Simulation summary

- hexagonal zinc metatitanate, under uniaxial strain of -1% in the [0001] direction: PET-OMat-S (machine-learned potential) elastic strain energy 0.590 meV per atom, uniaxial stress (tension positive) -1.814 GPa
- CoFe3Ni4 (space group P4/mmm, No. 123), strained +3% in shear between [100] and [001]: PET-OMat-S (machine-learned potential) elastic strain energy 3.810 meV per atom, shear stress 3.675 GPa
- Y4N2STe2 (space group C2/m, No. 12), uniaxially strained by +1.6% along [001], zero transverse strain: DFT-r2SCAN elastic strain energy 1.456 meV per atom, uniaxial stress (tension positive) 1.299 GPa
- KH2PO3S (space group Cm), +2% biaxial strain in the (001) plane: DFT-PBEsol elastic strain energy 2.110 meV per atom, mean biaxial stress (tension positive) 1.441 GPa
- RuFeP4 (space group P2/m, No. 10), (001) biaxial strain, ε∥ = +2%, ε⊥ = 0: r2SCAN+rVV10 elastic strain energy 16.14 meV per atom, mean biaxial stress (tension positive) 9.225 GPa
- Cd2Hg2S3Se (space group Pm, No. 6), -1.5% (010) biaxial strain: DFT-PBEsol elastic strain energy 3.089 meV per atom, mean biaxial stress (tension positive) -1.216 GPa
- Ba4Ca2SnGeTe8 (space group C2/m), +4.5% shear strain between [001] and [010]: SevenNet-0 (machine-learned potential) elastic strain energy 6.782 meV per atom, shear stress 1.299 GPa
- Al8SiCN4S2 (space group Amm2, No. 38), uniaxially strained by -4.5% along [100], zero transverse strain: MACE-MPA-0 (machine-learned potential) elastic strain energy 18.07 meV per atom, uniaxial stress (tension positive) -9.394 GPa
- CdHgZn2Te4 (space group Cm), +1% biaxial strain in the (001) plane: DFT-PBEsol elastic strain energy 0.955 meV per atom, mean biaxial stress (tension positive) 0.606 GPa
- Mg2Cd3ZnS6 (space group P2/m), -1% uniaxial strain along [001]: PET-OMat-S (machine-learned potential) elastic strain energy 0.542 meV per atom, uniaxial stress (tension positive) -0.872 GPa
- AgInSe2 (silver indium selenide) (space group R-3m, No. 166), strained +1.2% in shear between [0001] and [11-20]: PET-MAD-S 1.6 (machine-learned potential) elastic strain energy 0.158 meV per atom, shear stress 0.194 GPa
- V5Se4 (space group I4/m), +0.75% biaxial strain in the (001) plane: DFT-PBEsol elastic strain energy 1.287 meV per atom, mean biaxial stress (tension positive) 1.911 GPa